Computed values

At the r²SCAN+rVV10 level, a free-standing (-111) film of 6 cation layers cut from monoclinic (P21/c) HfO2 (bare, doped with 2 La for Hf and 1 O vacancy per 44 Å² cell, dopants in the second cation layer) (remark: not checked against measurements; includes a move of the O vacancy to the surface) shows a solution energy (hexagonal La2O3 consumed, monoclinic HfO2 formed) of 0.756 eV per La and a change in E_vac(dopant side) − E_vac(far side) due to doping of 0.02 eV. At the r²SCAN with half a core hole level, an O atom (neighbours Ga at 1.92 Å (which has 4 O), In at 2.03 Å (4 O), In at 2.11 Å (5 O), Zn at 2.38 Å (5 O)) in amorphous oxide with a metal composition of In:Ga:Zn = 4:2:3 (non-defective cell, melt-quench realization 6, spectrum broadened by 1 eV, photon energies calibrated using the experimental ZnO peak) (remark: not checked against measurements; a learned potential made the glass) shows a σ_peak of the O K-edge absorption (single peak) of 1.10 Mb. According to PBEsol on HSE06 geometries, a complex of Al incorporated on the Hf sublattice and Si incorporated on the Hf sublattice in ordered Hf0.5Zr0.5O2 (Pc, #7) (polar orthorhombic phase, Hf and Zr in alternate (001) planes, charge 0, spin 1/2, about C1 symmetry, nucleus: Al with 6 O at 1.83 to 2.08 Å, part of the defect, 1.83 Å from the atom with the most spin) (remark: a lower, rearranged state exists; the isotropic part lacks core polarization) has a ²⁷Al isotropic hyperfine coupling constant of -24.4 MHz and a ²⁷Al anisotropic hyperfine constant b (A∥ = a + 2b) of 1.28 MHz. According to LC-ωPBE-D3(BJ)/SMD//B3LYP-D4, the aqueous cleavage of the Si-Sb bond of SiH2(OH)-SbH2 (a cluster model of antimony-doped silicon) by HF with H3O⁺ (associative alternative to the most favorable pathway found, 1 M etchant as a preformed complex, 3 added explicit waters) (remark: this method missed its lab check) has a ΔG‡(25 °C, largest rise from reactants or any earlier minimum) of 90.6 kJ/mol. According to rev-vdW-DF2, CoCp(CO)2 adsorbed on Si-terminated CoSi2(111) precovered with 6.1 I per nm² (1.49 nm² cell) (remark: this method missed its lab check on clean surfaces; the search may have missed a lower arrangement of the layer) has an adsorption energy ΔE_ads (exothermic negative) of -0.52 eV. At the HSE06 hybrid DFT level, amorphous indium zinc oxide (1:3 In:Zn) with one O replaced by F (relative to half a molecule each of F2 and O2, electron chemical potential at the CBM, O site with original nearest neighbours Zn at 1.99, 2.02 Å and In at 2.13, 2.30 Å) (remark: a learned potential made the glass; not checked against measurements; one site in one model; includes a lasting rearrangement of the glass) shows a charged-state formation energy (q = +1) of -1.38 eV. According to harmonic transition-state theory on rev-vdW-DF2, the reaction Rh(EtCp)* + H* → Rh* + EtCpH* on Rh(211) (EtCpH: 1-ethylcyclopentadiene) (remark: this method missed its lab check on barriers; an adsorbate's ring lies on the surface, and has nearly left its metal; the saddle is only one stage's, and another may be higher; DFT didn't follow the whole path; the saddle is mainly another motion than the bond's breaking) has a log10 of the forward reaction rate per site in s⁻¹ at unit coverages and 200 °C of -0.6, a log10 of the forward reaction rate per site in s⁻¹ at unit coverages and 300 °C of 1.6 and a log10 of the forward reaction rate per site in s⁻¹ at unit coverages and 400 °C of 3.1. According to LAK on r²SCAN geometries, an O atom (bonded to 4 Zn; 3.10 Å from the defect) at interstitial H (charge +1; as a hydroxyl; nearest metals Zn at 2.4 Å, Zn at 2.5 Å, Zn at 2.6 Å, Zn at 2.7 Å and In at 2.7 Å) in amorphous indium-zinc oxide (1:2 In:Zn) (remark: such values missed their lab check; a learned potential made the glass) has a C_Q (e²qQ/h) of ¹⁷O of 0.92 MHz. At the harmonic transition-state theory on RPBE//rev-vdW-DF2 level, the reaction Ir(CH2CHCH2)2* + O* → Ir(CH2CHCH2)* + CH2CH(CH2)O* on Ir(111) (remark: the saddle is only one stage's, and another may be higher; a lower path, on which other bonds change too, may exist; the barrier may be far too high, as the path may not begin at the reactant's lowest pose; DFT didn't follow the whole path) shows a log10 of the forward reaction rate per site in s⁻¹ at unit coverages and 200 °C of -4.2, a log10 of the forward reaction rate per site in s⁻¹ at unit coverages and 300 °C of -1.1, a log10 of the forward reaction rate per site in s⁻¹ at unit coverages and 400 °C of 1.1 and a log10(k_rev/s⁻¹) at 300 °C, per site at unit coverages of -2.1. At the r2SCAN meta-GGA level, N on O's site next to interstitial Li in alpha-quartz SiO2 (P3221) (net spin 1 μB at charge +1 and 0 μB at charge 0) (remark: such barriers missed their lab check, and real ones can be far lower) shows a Marcus barrier height for hole trapping at the defect with charge 0 of 0.01 eV. At the HSE06 on r²SCAN geometries level, a Ga atom (bonded to 4 O at 1.80 to 1.88 Å) (the 2nd highest in coupling of 3 such) in amorphous gallium-zinc oxide (1:2 Ga:Zn) (sample 4, generated by quenching, no defect introduced) (remark: such values missed their lab check; a learned potential made the glass) shows a nuclear quadrupole coupling constant C_Q of ⁷¹Ga of 15.0 MHz. According to PBEsol ΔSCF on r²SCAN+rVV10 geometries, a surface Ru atom (bonded to O and 9 Ru, and to Pt of the adsorbate; 1.1 Å below the adsorbate-free surface's top heavy atom; one of 3 alike) beside intact adsorbed Pt(MeCp)Me3 on Ru(0001), with a quarter layer of O in hcp hollows (2×2) (coverage 0.99 per nm²) (remark: its lab check passed, but had no case like this; partly dissociated, with a bond stretched by over 18%) has a Ru 3d5/2 core-level binding energy relative to EF (calibrated against one experimental peak) of 280.10 eV and a ΔBE(Ru 3d5/2) vs. the substrate peak of 0.11 eV. According to r2SCAN meta-GGA, Hf migration by the vacancy mechanism in Ti2CN (I41/amd) (an ordered alloy, on Ti's site, paired with a vacancy of Ti) (remark: this method missed its lab check; diffusion in real samples may be far faster) has a diffusion activation energy at the equilibrium vacancy concentration, bulk Ti reference of 10.17 eV. According to r²SCAN on r²SCAN+rVV10 geometries, a surface Si atom (bonded to 3 N, and to C of the adsorbate; 0.2 Å below the adsorbate-free surface's top heavy atom) beside intact adsorbed hexafluorobutadiene on bare β-Si3N4(0001) (coverage 0.67 per nm²) (remark: the surface is metastable, as it has a lower form; at best metastable, as a reacted form is lower) has a ground-state partial charge on Si from Bader analysis of 2.98 e and an atoms-in-molecules (AIM) charge on Si with the core vacancy present and its charge counted of 2.68 e. According to rev-vdW-DF2//r²SCAN+rVV10, the reaction H(surface) + HCl(g) → Cl(surface) + H2(g) on Ge(110):H, one H on each top Ge atom, after substituting Cl for 0.7 H per nm² (A = 1.36 nm² per surface cell) (remark: r2SCAN+rVV10 missed its lab check on metals) has an avg. reaction energy, zero to current coverage of -0.77 eV. At the ωB97X-D3(BJ) level, the TS of the ligand exchange HfF4(g) + SnCl4(g) → HfClF3(g) + SnCl3F(g) (elementary reaction 1 of 2 in the spin-singlet route) shows a Hf–F distance (bond broken in the reaction) of 2.14 Å, a Mayer bond order for the hafnium–fluorine bond that undergoes cleavage in the reaction of 0.40, a Sn–Cl distance (bond broken in the reaction) of 2.57 Å, a Mayer bond order for the tin–chlorine bond that undergoes cleavage in the reaction of 0.56, a Hf–Cl distance (bond formed in the reaction) of 2.53 Å and a Mayer bond order of the Hf–Cl bond formed in the reaction of 0.58. According to DFT (PBEsol), antipolar orthorhombic (Pbca) HfO2 with Sr on 6.25% of the cation sites and compensating vacancies on 3.12% of the O sites (clamped to the polar phase's (001) plane at -2% biaxial strain, in its own lowest orientation, one quasi-random Hf30Sr2O62 cell) (remark: not checked against measurements) has a relative energy (polar Pca2_1 film = 0) of -55.2 meV per formula unit. According to HISS, vanadium incorporated on the La sublattice in hexagonal lanthanum oxide (N↑ − N↓ equivalent to 1 μB at q = +1 and 2 μB at q = 0) (remark: this method missed its lab check) has a (+/0) donor level above the valence band of 3.17 eV and a (+/0) donor level below the conduction band of 2.72 eV. According to r2SCAN meta-GGA, an unsupported Ø 0.57 nm nanowire with [010] axial orientation, made of PdSi (palladium monosilicide) (Pnma, #62) (6 atoms/cell, cell formula Pd3Si3) has a broadened density of states at the Fermi level (EF in the band gap) of 0.325 states/(eV atom). At the HSE06 on r²SCAN geometries level, a Zn atom (bonded to 4 O at 1.91 to 2.21 Å) in amorphous indium-zinc oxide (1:1 In:Zn) (sample 5, generated by quenching, no defect introduced) (remark: such values missed their lab check; a learned potential made the glass) shows a QCC C_Q for Zn-67 of 36.8 MHz. At the rev-vdW-DF2 level, atomic O adsorbed on Si-terminated Mo3Si(110) precovered with 17.7 Si per nm² (lateral cell area: 1.35 nm²) (remark: the search may have missed a lower arrangement of the layer) shows a shortest O–Si bond length between adsorbate and surface of 1.69 Å. According to rev-vdW-DF2, c-C(CH3)(SiCl3)CHCHCHCH adsorbed on HfSi(210) with Si termination (cell axes b < c < a) has a shortest C–Si bond length between adsorbate and surface of 1.97 Å, a shortest C–Hf bond length between adsorbate and surface of 2.48 Å, a shortest H–Hf bond length between adsorbate and surface of 2.34 Å, a length of the longest C-C bond within the adsorbed species of 1.56 Å, a C–Si bond distance in the adsorbate of 1.91 Å and a length of the longest Si-Cl bond within the adsorbed species of 2.06 Å. At the rev-vdW-DF2 level, the reaction Ru(C6H6)(chd)* → Ru(C6H6)* + chd* on Al/Ru-terminated RuAl(110) (chd: 1,3-cyclohexadiene) (remark: this method puts whole depositions too far uphill) shows a surface reaction energy ΔE, each adsorbate in its own cell of -2.45 eV. According to HSE06 hybrid DFT, an In vacancy near the interface of pseudomorphic In0.5Ga0.5As on InP(001) (2.2 Å into the In0.5Ga0.5As from interface 1, at a site bonded to 4 As) (remark: one site in one model; one charge is only metastable; a nearby site is lower; a lower state of another sort isn't counted; this method missed its lab check) has an optical (vertical) defect level for charge -2 → -3, referenced to the valence band edge of In0.5Ga0.5As of 0.69 eV, an E_relax after vertical transition (-2 → -3) of 0.14 eV, an optical (vertical) defect level for charge -3 → -2, referenced to the valence band edge of In0.5Ga0.5As of 0.45 eV, an E_relax after vertical transition (-3 → -2) of 0.10 eV and a mass-weighted displacement ΔQ between charge states -2 and -3 of 2.4 amu^½ Å. According to ωB97M-V//r²SCAN+rVV10, the ligand transfer F* + GeCl4 → Cl* + GeFCl3, which hands Cl to a top Zn atom (originally bonded to 4 F and 1 O) on surface-fluorinated wurtzite ZnO(10-10), θ(F) = 11.9 nm⁻² (A = 1.34 nm² per surface cell) (remark: r2SCAN+rVV10 missed its lab check on barriers; a more strongly bound state lies off this path; the surface is metastable, as it has a lower form) has a max_(i<j) (Ej − Ei) along the reaction path, including desorption of 0.56 eV. According to HSE06 hybrid DFT, Sr on Al's site in wurtzite AlN (P63mc) (net spin 2 μB at charge +1 and 1 μB at charge 0) (remark: the carrier changes its orbital on the way; such barriers missed their lab check, and real ones can be far lower) has a Marcus barrier height for hole trapping at the defect with charge 0 of 0.00 eV. According to PBE0-D3(BJ) on r²SCAN+rVV10 geometries, the reaction La-O + HCl → La-Cl + H-O of one molecule with one La-O bond in a-La2Si2O7 (one site picked for a low TS, d(La–O) = 2.43 Å, CN(attacked La) = 9 O, CN(leaving O) = 1 Si + 2 La, angles to the bond at O = 103°, 110°) (remark: the same calculation in r2SCAN+rVV10 missed its lab check on reaction energies; a learned potential made the glass; other bonds change too; the search is unsure in glasses with a metal; the molecule falls apart with no barrier; the attacked bond doesn't fully break) has a ΔrE relative to the infinitely separated molecule and glass, negative if exoergic of -1.40 eV. At the r2SCAN meta-GGA level, a Si dangling bond (backed by one Ge, one O and one Si) near the interface of HfO2/SiO2 on Si0.75Ge0.25(001) strained to Si (0.6 Å into the Si0.75Ge0.25 from interface 1, the upper (001) face of Si0.75Ge0.25 against SiO2, total charge 0, reaction: Si-H + H2S → Si-SH + H2) (remark: one path at one site in one model; an end point may not be fully relaxed; the reactants have a lower arrangement; not checked against measurements) shows a forward activation energy of 3.50 eV. According to DD-PBE0 on HSE06 geometries, a complex of C incorporated on the N sublattice and O incorporated on the N sublattice in cubic boron nitride (charge +1, spin 1/2, about C1 symmetry, nucleus: N with 4 B at 1.56 to 1.59 Å, 2.5 Å from the atom with the most spin) has a ¹⁴N isotropic hyperfine coupling constant of 7.36 MHz, a dipolar hyperfine coupling T of ¹⁴N (A∥ = A_iso + 2T) of 4.01 MHz, a ¹⁴N NQCC of 0.48 MHz and a site spin magnetisation (Voronoi-cell integration) of 0.063 electrons. According to ωB97M-V/SMD//B3LYP-D4 with no outer waters, the reduction [Sn(C6H5O7)(OH)3]²⁻ + 2 H⁺ + 2 e⁻ = [Sn(C6H4O7)(H2O)]²⁻ + 2 H2O in aqueous solution (ligand, in any protonation state: citrate) (remark: this method missed its lab check; the method's mean absolute error on like measurements is 0.49 V) has a standard electrode potential relative to the standard hydrogen electrode (SHE) of 0.14 V. At the r²SCAN ΔSCF on r²SCAN+rVV10 geometries level, a C atom (in C4H13N2OSn; bonded to 3 H and N; one of 4 alike) of the adsorbed product of the step O-Sn(NMe2)3* + H2O → O-Sn(NMe2)2(OH)* + HNMe2 (earlier: Sn(NMe2)4 binds at O-H and loses NMe2 as HNMe2) on OH-covered β-Ga2O3(010) (terminal hydroxyl density 5.8 nm⁻², bridging hydroxyl density 5.8 nm⁻²) (areal coverage of 0.73 per square nanometer) (remark: its lab check passed, but had no case like this; the product may have lower forms) shows an EB(C 1s) (adsorbate-free surface E_vac = 0, calibrated to one experimental line) of 290.84 eV. At the r2SCAN meta-GGA level, Sn diffusion along the bcc Mo Σ3[1-10](112) STGB (remark: this method missed its lab check) shows an Em of the substitutional Sn–Mo vacancy pair along [1-10] of 1.84 eV and an Em of the substitutional Sn–Mo vacancy pair along [11-1] of 1.58 eV.